Y5Zr4N8F2 (R-3m) by r2SCAN+rVV10 → theoretical density 6.35 g/cc, atomisation energy per atom 6.84 eV atom⁻¹, electronic density of states at the Fermi level N(EF) 0.212 per eV per atom
MgPt (P63/mmc) by r²SCAN → theoretical density 10.74 g/cc, atomisation energy per atom 4.45 eV atom⁻¹, electronic density of states at the Fermi level N(EF) 0.345 per eV per atom
Rb2LiPtF5 (P4/mmm) by r2SCAN+rVV10 → theoretical density 5.70 g/cc, decomposition energy (negative if stable) 69 meV per atom, atomisation energy per atom 4.04 eV atom⁻¹
WCo (P63/mmc) by r²SCAN → theoretical density 15.59 g/cc, decomposition energy (negative if stable) 137 meV per atom, atomisation energy per atom 6.21 eV atom⁻¹, electronic density of states at the Fermi level N(EF) 0.53 per eV per atom
PbLu6Y5O18 (Pm) by r²SCAN → theoretical density 7.53 g/cc, atomisation energy per atom 6.90 eV atom⁻¹
Cd2Al4S7 (Cmm2) by r2SCAN+rVV10 → theoretical density 3.19 g/cc, decomposition energy (negative if stable) 40 meV per atom, atomisation energy per atom 4.08 eV atom⁻¹
La3PTe2 (Immm) by r²SCAN → theoretical density 6.07 g/cc, decomposition energy (negative if stable) 22 meV per atom, atomisation energy per atom 5.15 eV atom⁻¹, electronic density of states at the Fermi level N(EF) 0.49 per eV per atom
Zr7As8 (Fm-3m) by r2SCAN+rVV10 → theoretical density 6.48 g/cc, decomposition energy (negative if stable) 39 meV per atom, atomisation energy per atom 5.66 eV atom⁻¹, electronic density of states at the Fermi level N(EF) 0.42 per eV per atom
alpha-PbO2-type GeO2 by SCAN → theoretical density 6.32 g/cc; vs experiment: GeO2 (phase not stated): density 4.228 g/cm³ (given as specific gravity)
Ba2GaIrO2 (P4/nmm) by r²SCAN → theoretical density 7.84 g/cc, decomposition energy (negative if stable) 51 meV per atom, atomisation energy per atom 5.22 eV atom⁻¹, electronic density of states at the Fermi level N(EF) 0.16 per eV per atom
NiSi4B28As30 (Cm) by r²SCAN → theoretical density 5.08 g/cc, atomisation energy per atom 4.56 eV atom⁻¹
AcTa2Ru3 (P4/mmm) by r²SCAN → theoretical density 13.34 g/cc, decomposition energy (negative if stable) 97 meV per atom, atomisation energy per atom 6.66 eV atom⁻¹, electronic density of states at the Fermi level N(EF) 0.51 per eV per atom
PdIn2O4 (Immm) by r2SCAN+rVV10 → theoretical density 7.20 g/cc, decomposition energy (negative if stable) 120 meV per atom, atomisation energy per atom 4.44 eV atom⁻¹
Fe2Cr3O12 (P-1) by r2SCAN+U → theoretical density 3.34 g/cc, decomposition energy (negative if stable) 18 meV per atom
Ti7N8 (P-3m1) by r²SCAN → theoretical density 5.17 g/cc, atomisation energy per atom 6.42 eV atom⁻¹, electronic density of states at the Fermi level N(EF) 0.37 per eV per atom
Ta3BeB5 (R32) by r²SCAN → theoretical density 11.98 g/cc, decomposition energy (negative if stable) 19 meV per atom, atomisation energy per atom 7.24 eV atom⁻¹, electronic density of states at the Fermi level N(EF) 0.20 per eV per atom
ScGaO3 (Pnma) by r²SCAN → theoretical density 5.40 g/cc, atomisation energy per atom 5.99 eV atom⁻¹
IrB2H (P2/c) by r²SCAN → theoretical density 8.32 g/cc, decomposition energy (negative if stable) 188 meV per atom, atomisation energy per atom 5.46 eV atom⁻¹, electronic density of states at the Fermi level N(EF) 0.18 per eV per atom
TiVTe4 (P2/m) by r2SCAN+D4 → theoretical density 6.28 g/cc, decomposition energy (negative if stable) 47 meV per atom, electronic density of states at the Fermi level N(EF) 0.39 per eV per atom
Hf2TiNb4C5 (P-1) by r²SCAN → theoretical density 8.77 g/cc, decomposition energy (negative if stable) 55 meV per atom, atomisation energy per atom 7.54 eV atom⁻¹, electronic density of states at the Fermi level N(EF) 0.48 per eV per atom
Li4Cd2Sn2SeS7 (P1) by r2SCAN+rVV10 → theoretical density 3.51 g/cc, decomposition energy (negative if stable) 39 meV per atom, atomisation energy per atom 3.48 eV atom⁻¹
GeS (Pm) by r2SCAN+rVV10 → theoretical density 4.15 g/cc, decomposition energy (negative if stable) 40 meV per atom, atomisation energy per atom 3.83 eV atom⁻¹; vs experiment: GeS (Pnma): cohesive energy 715 kJ/mol, or 3.71 eV per atom (heats of formation); GeS (amorphous): density 3.31 g/cm³ (red-brown form, specific gravity)
TiFeSi (Ima2), no spin by r2SCAN+rVV10 → theoretical density 5.79 g/cc, atomisation energy per atom 5.49 eV atom⁻¹, electronic density of states at the Fermi level N(EF) 0.372 per eV per atom; vs experiment: TiFeSi (ordered Fe2P-type superstructure, orthorhombic, Ima2): density 5.51 g/cm³ (X-ray density)
HfNbO4 (P-1) by SCAN → theoretical density 8.26 g/cc